Ca3Au4Al4 in Immm | DFT (r2SCAN) | volume-specific absorption cross-section σ_abs/V of a small sphere in H₂O (400–700 nm): 22 μm²/μm³ | volume-specific absorption cross-section σ_abs/V of a small sphere in H₂O (700–1350 nm): 6.2 μm²/μm³
Ca2Ga7Al in P-4m2 | DFT (r2SCAN) | volume-specific absorption cross-section σ_abs/V of a small sphere in H₂O (400–700 nm): 8.9 μm²/μm³ | volume-specific absorption cross-section σ_abs/V of a small sphere in H₂O (700–1350 nm): 4.5 μm²/μm³
HfZr2Pd5 in Pbam | DFT (r2SCAN) | volume-specific absorption cross-section σ_abs/V of a small sphere in H₂O (400–700 nm): 16 μm²/μm³ | volume-specific absorption cross-section σ_abs/V of a small sphere in H₂O (700–1350 nm): 5.7 μm²/μm³
Sc3TaN4 in Cmmm | DFT (r2SCAN) | volume-specific absorption cross-section σ_abs/V of a small sphere in H₂O (400–700 nm): 36 μm²/μm³ | volume-specific absorption cross-section σ_abs/V of a small sphere in H₂O (700–1350 nm): 6.2 μm²/μm³
Zr3Ni2RhGa3 in P-62m | DFT (r2SCAN) | volume-specific absorption cross-section σ_abs/V of a small sphere in H₂O (400–700 nm): 10 μm²/μm³ | volume-specific absorption cross-section σ_abs/V of a small sphere in H₂O (700–1350 nm): 4.1 μm²/μm³
Ca3GaSi3 in Imm2 | DFT (r2SCAN) | volume-specific absorption cross-section σ_abs/V of a small sphere in H₂O (400–700 nm): 10 μm²/μm³ | volume-specific absorption cross-section σ_abs/V of a small sphere in H₂O (700–1350 nm): 9.8 μm²/μm³
Mg4AgZn3 in R-3m | DFT (r2SCAN) | volume-specific absorption cross-section σ_abs/V of a small sphere in H₂O (400–700 nm): 7.5 μm²/μm³ | volume-specific absorption cross-section σ_abs/V of a small sphere in H₂O (700–1350 nm): 1.4 μm²/μm³
TiNbMn2 in P4/mmm | DFT (r2SCAN) | volume-specific absorption cross-section σ_abs/V of a small sphere in H₂O (400–700 nm): 7.2 μm²/μm³ | volume-specific absorption cross-section σ_abs/V of a small sphere in H₂O (700–1350 nm): 5.0 μm²/μm³
VWCr in Cmcm | DFT (r2SCAN) | volume-specific absorption cross-section σ_abs/V of a small sphere in H₂O (400–700 nm): 9.6 μm²/μm³ | volume-specific absorption cross-section σ_abs/V of a small sphere in H₂O (700–1350 nm): 4.0 μm²/μm³
Ba2Zn3Ga5 in P-4m2 | DFT (r2SCAN) | volume-specific absorption cross-section σ_abs/V of a small sphere in H₂O (400–700 nm): 14 μm²/μm³ | volume-specific absorption cross-section σ_abs/V of a small sphere in H₂O (700–1350 nm): 5.9 μm²/μm³
RhPdSb4 in P21/c | DFT (r2SCAN) | volume-specific absorption cross-section σ_abs/V of a small sphere in H₂O (400–700 nm): 11 μm²/μm³ | volume-specific absorption cross-section σ_abs/V of a small sphere in H₂O (700–1350 nm): 3.5 μm²/μm³
Ir3Te4S2 in C2/m | DFT (r2SCAN) | volume-specific absorption cross-section σ_abs/V of a small sphere in H₂O (400–700 nm): 8.3 μm²/μm³ | volume-specific absorption cross-section σ_abs/V of a small sphere in H₂O (700–1350 nm): 3.2 μm²/μm³
ScZr2Co in Pnma | DFT (r2SCAN) | volume-specific absorption cross-section σ_abs/V of a small sphere in H₂O (400–700 nm): 14 μm²/μm³ | volume-specific absorption cross-section σ_abs/V of a small sphere in H₂O (700–1350 nm): 4.3 μm²/μm³
La2Pd6Zn in P-3m1 | DFT (r2SCAN) | volume-specific absorption cross-section σ_abs/V of a small sphere in H₂O (400–700 nm): 14 μm²/μm³ | volume-specific absorption cross-section σ_abs/V of a small sphere in H₂O (700–1350 nm): 4.8 μm²/μm³
Ti2Cu2Zn in I4/mmm | DFT (r2SCAN) | volume-specific absorption cross-section σ_abs/V of a small sphere in H₂O (400–700 nm): 15 μm²/μm³ | volume-specific absorption cross-section σ_abs/V of a small sphere in H₂O (700–1350 nm): 3.6 μm²/μm³
SrAu4Ga8Si in P4mm | DFT (r2SCAN) | volume-specific absorption cross-section σ_abs/V of a small sphere in H₂O (400–700 nm): 12 μm²/μm³ | volume-specific absorption cross-section σ_abs/V of a small sphere in H₂O (700–1350 nm): 4.6 μm²/μm³
CaZn4Si3 in P4/mmm | DFT (r2SCAN) | volume-specific absorption cross-section σ_abs/V of a small sphere in H₂O (400–700 nm): 8.3 μm²/μm³ | volume-specific absorption cross-section σ_abs/V of a small sphere in H₂O (700–1350 nm): 3.8 μm²/μm³
TiPd4Au2 in C2/m | DFT (r2SCAN) | volume-specific absorption cross-section σ_abs/V of a small sphere in H₂O (400–700 nm): 10 μm²/μm³ | volume-specific absorption cross-section σ_abs/V of a small sphere in H₂O (700–1350 nm): 3.4 μm²/μm³
W7Co6 in R-3m | DFT (r2SCAN) | volume-specific absorption cross-section σ_abs/V of a small sphere in H₂O (400–700 nm): 9.5 μm²/μm³ | volume-specific absorption cross-section σ_abs/V of a small sphere in H₂O (700–1350 nm): 2.9 μm²/μm³
In4Sn2Bi5 in C2/m | r²SCAN+rVV10 | volume-specific absorption cross-section σ_abs/V of a small sphere in H₂O (400–700 nm): 11 μm²/μm³ | volume-specific absorption cross-section σ_abs/V of a small sphere in H₂O (700–1350 nm): 2.4 μm²/μm³
Ca3ZnAl4 in Pmmn | DFT (r2SCAN) | volume-specific absorption cross-section σ_abs/V of a small sphere in H₂O (400–700 nm): 15 μm²/μm³ | volume-specific absorption cross-section σ_abs/V of a small sphere in H₂O (700–1350 nm): 4.3 μm²/μm³
Sr2PdAuAs2 in P-6m2 | DFT (r2SCAN) | volume-specific absorption cross-section σ_abs/V of a small sphere in H₂O (400–700 nm): 16 μm²/μm³ | volume-specific absorption cross-section σ_abs/V of a small sphere in H₂O (700–1350 nm): 9.4 μm²/μm³
beta-Au7Ga2 | DFT (r2SCAN) | volume-specific absorption cross-section σ_abs/V of a small sphere in H₂O (400–700 nm): 18 μm²/μm³ | volume-specific absorption cross-section σ_abs/V of a small sphere in H₂O (700–1350 nm): 2.9 μm²/μm³
Ba3Ag2Sn9 in Immm | DFT (r2SCAN) | volume-specific absorption cross-section σ_abs/V of a small sphere in H₂O (400–700 nm): 14 μm²/μm³ | volume-specific absorption cross-section σ_abs/V of a small sphere in H₂O (700–1350 nm): 3.8 μm²/μm³
Zr2BSe in R-3m | DFT (r2SCAN) | volume-specific absorption cross-section σ_abs/V of a small sphere in H₂O (400–700 nm): 13 μm²/μm³ | volume-specific absorption cross-section σ_abs/V of a small sphere in H₂O (700–1350 nm): 8.1 μm²/μm³
K2Ag2Te3 in Cmcm | r²SCAN+rVV10 | volume-specific absorption cross-section σ_abs/V of a small sphere in H₂O (400–700 nm): 5.3 μm²/μm³ | volume-specific absorption cross-section σ_abs/V of a small sphere in H₂O (700–1350 nm): 3.3 μm²/μm³
Y2Ag3Zn in Fmmm | DFT (r2SCAN) | volume-specific absorption cross-section σ_abs/V of a small sphere in H₂O (400–700 nm): 35 μm²/μm³ | volume-specific absorption cross-section σ_abs/V of a small sphere in H₂O (700–1350 nm): 3.9 μm²/μm³
Ca5CuAg4 in P4/mmm | DFT (r2SCAN) | volume-specific absorption cross-section σ_abs/V of a small sphere in H₂O (400–700 nm): 45 μm²/μm³ | volume-specific absorption cross-section σ_abs/V of a small sphere in H₂O (700–1350 nm): 7.9 μm²/μm³
AuSn2 in R-3m | DFT (r2SCAN) | volume-specific absorption cross-section σ_abs/V of a small sphere in H₂O (400–700 nm): 14 μm²/μm³ | volume-specific absorption cross-section σ_abs/V of a small sphere in H₂O (700–1350 nm): 3.0 μm²/μm³
LaCu9Al2 in I41/amd | DFT (r2SCAN) | volume-specific absorption cross-section σ_abs/V of a small sphere in H₂O (400–700 nm): 23 μm²/μm³ | volume-specific absorption cross-section σ_abs/V of a small sphere in H₂O (700–1350 nm): 2.8 μm²/μm³
ordered Mg0.5Zn1.5Ir in Cmmm | DFT (r2SCAN) | volume-specific absorption cross-section σ_abs/V of a small sphere in H₂O (400–700 nm): 19 μm²/μm³ | volume-specific absorption cross-section σ_abs/V of a small sphere in H₂O (700–1350 nm): 5.4 μm²/μm³
Fe2AlSi in Pm-3m | DFT (r2SCAN) | volume-specific absorption cross-section σ_abs/V of a small sphere in H₂O (400–700 nm): 14 μm²/μm³ | volume-specific absorption cross-section σ_abs/V of a small sphere in H₂O (700–1350 nm): 9.5 μm²/μm³